DFT results

Crystal; Space group; Case; Functional; Remark; Photon energy at which the absorption coefficient reaches 10 μm⁻¹ [eV]; Reflectance at 589 nm [%]; n(589 nm); Extinction coefficient k at 589 nm; n(193 nm); Extinction coefficient k at 193 nm
NaLi₃ZrSe₂S₂; Cmm2, #35; -; HSE06 hybrid DFT; -; 4.326; 12.18; 2.072; 0.000; 2.124; 1.148
CdTiSi₂O₇; C2, #5; -; DFT (PBEsol); -; 3.321; 13.30; 2.148; 0.000; 2.002; 0.698
Sr2FeAsO6; I4/m; spins alternating (001) planes; DFT (PBEsol); -; 1.804; 36.19; 3.246; 1.524; 2.126; 0.223
AgGaSO; C2, #5; -; TASK; doubtful: a label or description may not fit the structure that was computed; 3.655; 16.00; 2.333; 0.038; 2.238; 0.993
BeAg₂GeS₄; I-4, #82; -; SOGGA; -; 2.179; 32.28; 3.608; 0.275; 2.303; 1.810
Ba₃Lu₂S₆; I4/mmm, #139; -; r2SCAN meta-GGA; -; 3.383; 17.71; 2.453; 0.002; 1.967; 1.417
TaVP2O10; P4mm; at 4 GPa; HSE06 hybrid DFT; -; 3.681; 10.99; 1.992; 0.000; 2.035; 0.338
PdGeS; Pca2₁, #29; +1.5% isotropic strain within the (010) plane; mBJ; -; 1.012; 52.79; 4.800; 2.652; 1.412; 1.699